When InP/MgSe on InP(110) is calculated with HSE06 + SOC (remark: this method failed a lab check: barrier for electrons), the conduction band offset of MgSe with respect to InP is 0.751 eV. When the junction between MgS and Zn0.0625Mg0.9375S0.6875Te0.3125, (001) orientation, at the in-plane lattice constant of GaAs is calculated with HSE06 + SOC, the conduction band offset of Zn0.0625Mg0.9375S0.6875Te0.3125 with respect to MgS is -0.136 eV, the computed band gap Eg of MgS is 4.53 eV and the computed band gap Eg of Zn0.0625Mg0.9375S0.6875Te0.3125 is 2.53 eV. When the junction between Zn0.25Cd0.75Se and MgSe0.875Te0.125, (001) orientation, at the in-plane lattice constant of Zn0.25Cd0.75Se is calculated with HSE06 + SOC, the conduction band offset of MgSe0.875Te0.125 with respect to Zn0.25Cd0.75Se is 1.10 eV, the valence band offset of Zn0.25Cd0.75Se with respect to MgSe0.875Te0.125 is 0.446 eV, the computed band gap Eg of Zn0.25Cd0.75Se is 1.54 eV and the computed band gap Eg of MgSe0.875Te0.125 is 3.08 eV. We ran HSE06 + SOC on Zn0.5625Cd0.4375Se/Cd0.1875Mg0.8125S0.75Se0.25 on Zn0.75Cd0.25Se(001) and found that its conduction band offset of Cd0.1875Mg0.8125S0.75Se0.25 with respect to Zn0.5625Cd0.4375Se is 0.662 eV, its valence band offset of Zn0.5625Cd0.4375Se with respect to Cd0.1875Mg0.8125S0.75Se0.25 is 1.06 eV, its computed band gap Eg of Zn0.5625Cd0.4375Se is 1.79 eV and its computed band gap Eg of Cd0.1875Mg0.8125S0.75Se0.25 is 3.51 eV. When the junction between Al0.8125Ga0.1875As0.3125P0.6875 and ZnSe, (110) orientation, at the in-plane lattice constant of Ge is calculated with HSE06 + SOC (remark: this method failed a lab check: barrier for electrons), the conduction band offset of ZnSe with respect to Al0.8125Ga0.1875As0.3125P0.6875 is -0.0720 eV. When the junction between β-Al0.25In0.5Ga1.25O3 and β-Al0.75In0.25GaO3, (−201) orientation, at the in-plane lattice constant of β-Al0.5In0.5GaO3 is calculated with a dielectric-dependent hybrid + SOC, the conduction band offset of β-Al0.75In0.25GaO3 with respect to β-Al0.25In0.5Ga1.25O3 is 0.391 eV, the computed band gap Eg of β-Al0.25In0.5Ga1.25O3 is 4.60 eV and the computed band gap Eg of β-Al0.75In0.25GaO3 is 5.23 eV. We ran HSE06 + SOC on the junction between Ge0.875Sn0.125 and Si0.25Ge0.75, (001) orientation, at the in-plane lattice constant of Si0.5Ge0.5 and found that its conduction band offset of Si0.25Ge0.75 with respect to Ge0.875Sn0.125 is 0.0396 eV, its valence band offset of Ge0.875Sn0.125 with respect to Si0.25Ge0.75 is 0.515 eV and its computed band gap Eg of Si0.25Ge0.75 is 0.848 eV. We ran HSE06 + SOC on GaSb/In0.25Al0.75As on In0.5625Ga0.4375As(001) and found that its conduction band offset of In0.25Al0.75As with respect to GaSb is -0.0984 eV, its valence band offset of GaSb with respect to In0.25Al0.75As is 1.18 eV, its computed band gap Eg of GaSb is 0.655 eV and its computed band gap Eg of In0.25Al0.75As is 1.74 eV. When the junction between PbTiO3 and NaTa0.5Sb0.5O3, (001) orientation, at the in-plane lattice constant of NaTa0.5Sb0.5O3 is calculated with a dielectric-dependent hybrid + SOC (remark: this method failed a lab check: barrier for electrons), the conduction band offset of NaTa0.5Sb0.5O3 with respect to PbTiO3 is 1.19 eV. When In0.375Ga0.625As0.8125Sb0.1875/Al0.125Ga0.875As0.5625Sb0.4375 on InP(001) is calculated with HSE06 + SOC, the conduction band offset of Al0.125Ga0.875As0.5625Sb0.4375 with respect to In0.375Ga0.625As0.8125Sb0.1875 is 0.437 eV, the valence band offset of In0.375Ga0.625As0.8125Sb0.1875 with respect to Al0.125Ga0.875As0.5625Sb0.4375 is -0.0987 eV, the computed band gap Eg of In0.375Ga0.625As0.8125Sb0.1875 is 0.505 eV and the computed band gap Eg of Al0.125Ga0.875As0.5625Sb0.4375 is 0.843 eV. When the junction between In0.9375Ga0.0625As and In0.875Al0.125P, (001) orientation, at the in-plane lattice constant of AlAs0.375Sb0.625 is calculated with HSE06 + SOC, the conduction band offset of In0.875Al0.125P with respect to In0.9375Ga0.0625As is 0.627 eV, the valence band offset of In0.9375Ga0.0625As with respect to In0.875Al0.125P is 0.424 eV, the computed band gap Eg of In0.9375Ga0.0625As is 0.334 eV and the computed band gap Eg of In0.875Al0.125P is 1.38 eV. When the junction between In0.25Ga0.75As0.75Sb0.25 and Al0.75Ga0.25As0.3125Sb0.6875, (001) orientation, at the in-plane lattice constant of InP is calculated with HSE06 + SOC, the conduction band offset of Al0.75Ga0.25As0.3125Sb0.6875 with respect to In0.25Ga0.75As0.75Sb0.25 is 0.742 eV, the valence band offset of In0.25Ga0.75As0.75Sb0.25 with respect to Al0.75Ga0.25As0.3125Sb0.6875 is 0.0158 eV, the computed band gap Eg of In0.25Ga0.75As0.75Sb0.25 is 0.534 eV and the computed band gap Eg of Al0.75Ga0.25As0.3125Sb0.6875 is 1.29 eV.